DFT results

r2SCAN+rVV10 predicts that the reaction Si-O + HF → Si-F + H-O of one molecule with one Si-O bond in amorphous-phase Na₂Si₂O₅ (at one 1.57 Å bond picked for a low transition state, with the attacked Si bonded to 4 O, and the leaving O to 1 Si and 3 Na at angles of 94°, 99° and 127° to the bond) (remark: a learned potential made the glass; other bonds change too) has a zero-point correction to the energy of the molecule beside the bond before it reacts (relative to the free gas and the empty glass) of 0.06 eV. r2SCAN+rVV10 gives the reaction Si-Si + CH3OH → Si-OCH3 + H-Si of one molecule with one Si-Si bond in a-Si:H with 10 at.% H (H₁₂Si₁₀₈ model) (at one 2.29 Å bond picked as typical, with the attacked Si bonded to 2 H and 2 Si, and the leaving Si to 4 Si at angles of 101°, 103° and 132° to the bond) (remark: a learned potential made the glass; some cells of the glass have a lower form) a zero-point correction to the energy of the molecule beside the bond before it reacts (relative to the free gas and the empty glass) of 0.07 eV.